Computed values

With DFT-r2SCAN, we obtain for a substitutional Sb impurity at the Au site (Sb_Au) in A15 V₃Au (Pm3̄n, cubic) (12.5% Sb doping) a density of states N(E) averaged over approximately EF ± 0.4 eV of 1.244 states/eV per atom. With v2-sregTM, we obtain for TaPt2S3Se3 (P3m1) a density of states N(E) averaged over approximately EF ± 0.4 eV of 0.243 states/eV per atom. With DFT-r2SCAN, we obtain for intermetallic CaYPd₆ (P4/mmm, tetragonal) a density of states N(E) averaged over approximately EF ± 0.4 eV of 0.657 states/eV per atom. Calculations on Ru substituting for Ge in Cu2GeS3 (Cm) (1 in 5) with DFT-HSE06 yield a density of states N(E) averaged over approximately EF ± 0.4 eV of 0.048 states/eV per atom. With DFT-r2SCAN, we obtain for Ti4AgAl5 (P4/mmm) a density of states N(E) averaged over approximately EF ± 0.4 eV of 0.660 states/eV per atom. With DFT-r2SCAN, we obtain for Li₂BaMg₂Si₂ (lithium barium magnesium silicide) (R3̄m, rhombohedral) a density of states N(E) averaged over approximately EF ± 0.4 eV of 0.111 states/eV per atom. Calculations on Sb substituting for Nb in NbMo2CrN4 (P3m1) (1 in 4) with DFT-r2SCAN yield a density of states N(E) averaged over approximately EF ± 0.4 eV of 0.451 states/eV per atom. With DFT-PBEsol, we obtain for AgSn2TeSe3 (R-3m) a density of states N(E) averaged over approximately EF ± 0.4 eV of 0.401 states/eV per atom. With mBEEF, we obtain for In3GaP2Sb2 (Pm) a density of states N(E) averaged over approximately EF ± 0.4 eV of 0.084 states/eV per atom. Calculations on a neutral Al vacancy defect (Vac_Al) (next to 6 Al and 6 Cu) in η2-AlCu (cell size N_atoms = 30) with DFT-PBEsol yield a density of states N(E) averaged over approximately EF ± 0.4 eV of 0.235 states/eV per atom. Calculations on a neutral Cu vacancy defect (Vac_Cu) in intermetallic Ca₃Ni₆Cu₂Al (C2/m, monoclinic) (cell size N_atoms = 36) with DFT (LDA) yield a density of states N(E) averaged over approximately EF ± 0.4 eV of 0.671 states/eV per atom. Calculations on ordered Mg₀.₇₅Zn₀.₁₂₅Cd₀.₁₂₅Pt (Cmmm, orthorhombic) with DFT-r2SCAN yield a density of states N(E) averaged over approximately EF ± 0.4 eV of 0.216 states/eV per atom and a ΔE_mix vs. I4/mmm Mg₃Pt₄Zn and I4/mmm Mg₃Pt₄Cd of 4.925 meV per atom. With AM05, we obtain for MgLa₂YN (magnesium lanthanum yttrium nitride) (P4/mmm, tetragonal) a density of states N(E) averaged over approximately EF ± 0.4 eV of 0.868 states/eV per atom. With DFT (LDA), we obtain for a neutral Hf vacancy defect (Va_Hf) (next to 3 S and 3 Se) in Hf₂VS₃Se₃ (P1, triclinic) (cell size N_atoms = 36) a density of states N(E) averaged over approximately EF ± 0.4 eV of 0.368 states/eV per atom, a total magnetization of the cell of 0.004 μ_B and a maximum site-projected spin moment of 0.009 μ_B. With r²SCAN-L, we obtain for a neutral Sr vacancy defect (Vac_Sr) in Sr₂Ir₄SnSb₃ (strontium iridium tin antimonide) (P4̄m2, tetragonal) (cell size N_atoms = 30) a density of states N(E) averaged over approximately EF ± 0.4 eV of 0.574 states/eV per atom. Calculations on NiOsAl₄B₄ (nickel osmium aluminum boride) (P4/m, tetragonal) with DFT-HSE06 yield a density of states N(E) averaged over approximately EF ± 0.4 eV of 0.156 states/eV per atom.